First-principles data

Boltzmann equation in the hybrid HSE06 run on Cu2GaBS4 (space group I-4), temperature: 300 finished: orientationally averaged κph at T = 300 K from the BTE with HSE06 force constants = 5.94 W/mK, min. principal κL (300 K, BTE, HSE06) = 5.83 W/mK, κL anisotropy (max/min) at 300 K from the HSE06 phonon BTE = 1.05, HSE06-BTE average phonon linewidth normalized by frequency at 300 K = 1.99 %, relative weight of the Wigner coherence term in κ_lat at 300 K (BTE with the HSE06 hybrid functional) = 1.97 %
Boltzmann equation in the hybrid HSE06 run on Mg3WN4 (space group Pmn21), temperature: 300 finished: orientationally averaged κph at T = 300 K from the BTE with HSE06 force constants = 35.53 W/mK, min. principal κL (300 K, BTE, HSE06) = 30.37 W/mK, κL anisotropy (max/min) at 300 K from the HSE06 phonon BTE = 1.29, HSE06-BTE average phonon linewidth normalized by frequency at 300 K = 0.71 %, relative weight of the Wigner coherence term in κ_lat at 300 K (BTE with the HSE06 hybrid functional) = 0.67 %
Boltzmann equation in the hybrid HSE06 run on Hg4CdSe5 (space group I-4m2), temperature: 300 (remark: without scattering by electrons) finished: orientationally averaged κph at T = 300 K from the BTE with HSE06 force constants = 1.23 W/mK, min. principal κL (300 K, BTE, HSE06) = 1.10 W/mK, κL anisotropy (max/min) at 300 K from the HSE06 phonon BTE = 1.18
Boltzmann equation in the hybrid HSE06 run on strontium lutetium oxide SrLu2O4 (space group Cmcm, orthorhombic), temperature: 300 finished: orientationally averaged κph at T = 300 K from the BTE with HSE06 force constants = 8.41 W/mK, min. principal κL (300 K, BTE, HSE06) = 5.91 W/mK, κL anisotropy (max/min) at 300 K from the HSE06 phonon BTE = 2.00, HSE06-BTE average phonon linewidth normalized by frequency at 300 K = 2.01 %, relative weight of the Wigner coherence term in κ_lat at 300 K (BTE with the HSE06 hybrid functional) = 4.03 %
Boltzmann equation in the hybrid HSE06 run on β-B2O3, temperature: 300, grain: 1 finished: orientationally averaged κph at T = 300 K from the BTE with HSE06 force constants = 122.36 W/mK, min. principal κL (300 K, BTE, HSE06) = 111.52 W/mK, κL anisotropy (max/min) at 300 K from the HSE06 phonon BTE = 1.15, HSE06-BTE average phonon linewidth normalized by frequency at 300 K = 0.32 %, relative weight of the Wigner coherence term in κ_lat at 300 K (BTE with the HSE06 hybrid functional) = 0.30 %, average lattice thermal conductivity at 300 K for a grain size of 1 nm (BTE, HSE06) = 2.78 W/mK; vs lab value: B2O3 (amorphous): thermal conductivity 0.58 W/(m K) (300 K)
Boltzmann equation in the hybrid HSE06 run on barium silver telluride Ba2Ag2Te3 (space group C2/m, monoclinic), temperature: 300 finished: orientationally averaged κph at T = 300 K from the BTE with HSE06 force constants = 0.51 W/mK, min. principal κL (300 K, BTE, HSE06) = 0.42 W/mK, κL anisotropy (max/min) at 300 K from the HSE06 phonon BTE = 1.48, HSE06-BTE average phonon linewidth normalized by frequency at 300 K = 7.20 %, relative weight of the Wigner coherence term in κ_lat at 300 K (BTE with the HSE06 hybrid functional) = 27.00 %
Boltzmann equation in the hybrid HSE06 run on zinc-blende ZnS (space group F-43m, cubic), temperature: 300, grain: 20 finished: orientationally averaged κph at T = 300 K from the BTE with HSE06 force constants = 35.35 W/mK, min. principal κL (300 K, BTE, HSE06) = 35.35 W/mK, κL anisotropy (max/min) at 300 K from the HSE06 phonon BTE = 1.00, HSE06-BTE average phonon linewidth normalized by frequency at 300 K = 1.93 %, relative weight of the Wigner coherence term in κ_lat at 300 K (BTE with the HSE06 hybrid functional) = 1.00 %, isotropically averaged κph for 20 nm grains at 300 K at the HSE06 level = 4.39 W/mK; vs lab value: thermal conductivity 27 W/(m K) (m-ZnS grade)
Boltzmann equation in the hybrid HSE06 run on cadmium telluride CdTe, temperature: 300 finished: orientationally averaged κph at T = 300 K from the BTE with HSE06 force constants = 6.80 W/mK, min. principal κL (300 K, BTE, HSE06) = 6.80 W/mK, κL anisotropy (max/min) at 300 K from the HSE06 phonon BTE = 1.00, HSE06-BTE average phonon linewidth normalized by frequency at 300 K = 2.20 %; vs lab value: thermal conductivity 6.2 W/(m K)
Boltzmann equation in the hybrid HSE06 run on Gd3InO6 (space group R-3), temperature: 300 (remark: without scattering by spins) finished: orientationally averaged κph at T = 300 K from the BTE with HSE06 force constants = 10.19 W/mK, min. principal κL (300 K, BTE, HSE06) = 9.40 W/mK, κL anisotropy (max/min) at 300 K from the HSE06 phonon BTE = 1.12
Boltzmann equation in the hybrid HSE06 run on chalcopyrite CuBSe2 (space group I-42d, tetragonal), temperature: 300 finished: orientationally averaged κph at T = 300 K from the BTE with HSE06 force constants = 6.46 W/mK, min. principal κL (300 K, BTE, HSE06) = 6.19 W/mK, κL anisotropy (max/min) at 300 K from the HSE06 phonon BTE = 1.13, HSE06-BTE average phonon linewidth normalized by frequency at 300 K = 1.50 %, relative weight of the Wigner coherence term in κ_lat at 300 K (BTE with the HSE06 hybrid functional) = 3.00 %
Boltzmann equation in the hybrid HSE06 run on lithium vanadium fluoride LiVF3 (space group R3c, rhombohedral), temperature: 300 (remark: without scattering by spins) finished: orientationally averaged κph at T = 300 K from the BTE with HSE06 force constants = 3.61 W/mK, min. principal κL (300 K, BTE, HSE06) = 3.47 W/mK, κL anisotropy (max/min) at 300 K from the HSE06 phonon BTE = 1.12
Boltzmann equation in the hybrid HSE06 run on HgAg2GeTe3Se (space group Cm, monoclinic), temperature: 300 (remark: k-mesh untested) finished: orientationally averaged κph at T = 300 K from the BTE with HSE06 force constants = 0.48 W/mK, min. principal κL (300 K, BTE, HSE06) = 0.45 W/mK, κL anisotropy (max/min) at 300 K from the HSE06 phonon BTE = 1.11
Boltzmann equation in the hybrid HSE06 run on GaAlN2 (space group P3m1), temperature: 300 finished: orientationally averaged κph at T = 300 K from the BTE with HSE06 force constants = 189.63 W/mK, min. principal κL (300 K, BTE, HSE06) = 138.58 W/mK, κL anisotropy (max/min) at 300 K from the HSE06 phonon BTE = 1.55, HSE06-BTE average phonon linewidth normalized by frequency at 300 K = 0.30 %, relative weight of the Wigner coherence term in κ_lat at 300 K (BTE with the HSE06 hybrid functional) = 0.00 %
Boltzmann equation in the hybrid HSE06 run on SrZrB2O6 (space group R-3, rhombohedral), temperature: 300 finished: orientationally averaged κph at T = 300 K from the BTE with HSE06 force constants = 4.68 W/mK, min. principal κL (300 K, BTE, HSE06) = 3.49 W/mK, κL anisotropy (max/min) at 300 K from the HSE06 phonon BTE = 1.51, HSE06-BTE average phonon linewidth normalized by frequency at 300 K = 2.15 %, relative weight of the Wigner coherence term in κ_lat at 300 K (BTE with the HSE06 hybrid functional) = 5.92 %
Boltzmann equation in the hybrid HSE06 run on BaTiSi3O9 (space group P-6c2), temperature: 300 finished: orientationally averaged κph at T = 300 K from the BTE with HSE06 force constants = 3.10 W/mK, min. principal κL (300 K, BTE, HSE06) = 2.45 W/mK, κL anisotropy (max/min) at 300 K from the HSE06 phonon BTE = 1.79, HSE06-BTE average phonon linewidth normalized by frequency at 300 K = 1.90 %, relative weight of the Wigner coherence term in κ_lat at 300 K (BTE with the HSE06 hybrid functional) = 17.00 %
Boltzmann equation in the hybrid HSE06 run on FeBaTeO6 (space group C2, monoclinic), temperature: 300 (remark: without scattering by spins) finished: orientationally averaged κph at T = 300 K from the BTE with HSE06 force constants = 5.19 W/mK, min. principal κL (300 K, BTE, HSE06) = 3.52 W/mK, κL anisotropy (max/min) at 300 K from the HSE06 phonon BTE = 1.78
Boltzmann equation in the hybrid HSE06+D3 run on SnSe2O8 (space group C2/c, monoclinic), temperature: 300 finished: orientationally averaged κph at T = 300 K from the BTE with HSE06 force constants = 1.81 W/mK, min. principal κL (300 K, BTE, HSE06) = 0.67 W/mK, κL anisotropy (max/min) at 300 K from the HSE06 phonon BTE = 5.45, HSE06-BTE average phonon linewidth normalized by frequency at 300 K = 2.59 %, relative weight of the Wigner coherence term in κ_lat at 300 K (BTE with the HSE06 hybrid functional) = 10.73 %
Boltzmann equation in the hybrid HSE06 run on ordered Mg0.5Zn0.5O (space group P3m1, trigonal), temperature: 300 finished: orientationally averaged κph at T = 300 K from the BTE with HSE06 force constants = 49.52 W/mK, min. principal κL (300 K, BTE, HSE06) = 38.19 W/mK, κL anisotropy (max/min) at 300 K from the HSE06 phonon BTE = 1.45, HSE06-BTE average phonon linewidth normalized by frequency at 300 K = 0.83 %, relative weight of the Wigner coherence term in κ_lat at 300 K (BTE with the HSE06 hybrid functional) = 0.22 %
Boltzmann equation in the hybrid HSE06 run on CaN6 (space group Fddd, orthorhombic), temperature: 300 finished: orientationally averaged κph at T = 300 K from the BTE with HSE06 force constants = 2.15 W/mK, min. principal κL (300 K, BTE, HSE06) = 1.46 W/mK, κL anisotropy (max/min) at 300 K from the HSE06 phonon BTE = 1.75, HSE06-BTE average phonon linewidth normalized by frequency at 300 K = 6.20 %, relative weight of the Wigner coherence term in κ_lat at 300 K (BTE with the HSE06 hybrid functional) = 28.00 %
Boltzmann equation in the hybrid HSE06 run on lutetium uranium oxide Lu2UO6 (space group Immm, orthorhombic), temperature: 300 finished: orientationally averaged κph at T = 300 K from the BTE with HSE06 force constants = 6.57 W/mK, min. principal κL (300 K, BTE, HSE06) = 6.23 W/mK, κL anisotropy (max/min) at 300 K from the HSE06 phonon BTE = 1.12, HSE06-BTE average phonon linewidth normalized by frequency at 300 K = 3.87 %, relative weight of the Wigner coherence term in κ_lat at 300 K (BTE with the HSE06 hybrid functional) = 11.89 %
Boltzmann equation in the hybrid HSE06 run on Al2BeSiN4 (space group I-42m, tetragonal), temperature: 300 finished: orientationally averaged κph at T = 300 K from the BTE with HSE06 force constants = 114.08 W/mK, min. principal κL (300 K, BTE, HSE06) = 107.74 W/mK, κL anisotropy (max/min) at 300 K from the HSE06 phonon BTE = 1.18, HSE06-BTE average phonon linewidth normalized by frequency at 300 K = 0.24 %, relative weight of the Wigner coherence term in κ_lat at 300 K (BTE with the HSE06 hybrid functional) = 0.24 %
Boltzmann equation in the hybrid HSE06 run on Ga2SiO5 (space group Pnnm, orthorhombic), temperature: 300 finished: orientationally averaged κph at T = 300 K from the BTE with HSE06 force constants = 3.52 W/mK, HSE06-BTE average phonon linewidth normalized by frequency at 300 K = 3.52 %, relative weight of the Wigner coherence term in κ_lat at 300 K (BTE with the HSE06 hybrid functional) = 15.65 %
Boltzmann equation in the hybrid HSE06 run on kesterite SnZnCu2S4, temperature: 300 finished: orientationally averaged κph at T = 300 K from the BTE with HSE06 force constants = 8.58 W/mK, min. principal κL (300 K, BTE, HSE06) = 8.35 W/mK, κL anisotropy (max/min) at 300 K from the HSE06 phonon BTE = 1.08, HSE06-BTE average phonon linewidth normalized by frequency at 300 K = 2.76 %; vs lab value: thermal conductivity 4.72 W/(m K) (300 K)
Boltzmann equation in the hybrid HSE06 run on Cr2TeO6 (space group P4_2/mnm, tetragonal), temperature: 300 (remark: without scattering by spins) finished: orientationally averaged κph at T = 300 K from the BTE with HSE06 force constants = 45.99 W/mK, min. principal κL (300 K, BTE, HSE06) = 41.43 W/mK, κL anisotropy (max/min) at 300 K from the HSE06 phonon BTE = 1.33